DFT (PBEsol) run on (101)-oriented alpha-cristobalite SiO2 with 4.9 Q3 Si-OH surface sites per nm², band of the bend of OH bonded to Si (mixed with the Si-O stretch of OH bonded to Si; one mode per cell) at the reacting site after the step O-MoCl3(OH)* + H2O → O-MoCl2(OH)2* + HCl (earlier: MoCl5 binds at O-H and loses Cl as HCl, then H2O replaces the grafted group's Cl with OH, releasing HCl), supercell cross-section 1.6 nm² (remark: such values missed their lab check in r2SCAN+rVV10; the product may have lower forms) finished: harmonic normal-mode frequency = 1013 cm^-1
rev-vdW-DF2 run on Ir(111) covered by a quarter monolayer of fcc-hollow O in a (2×2) structure, band of the bend of OH bonded to two Ir (the higher in wavenumber of 2 such; one mode per cell) at the reacting site after the step Ru(EtCp)2 → C14H17Ru* + H* (Ru(EtCp)2 dissociates at a C-H bond of an ethyl's CH3), supercell cross-section 1.0 nm² (remark: such values missed their lab check in r2SCAN+rVV10; the product may have lower forms) finished: harmonic normal-mode frequency = 730 cm^-1